First-principles data

## NbAlAs2Br2 (Pm)
WC results
remark: doubtful: the gap is so narrow that the bands may be inverted
electron effective mass: 0.49 m₀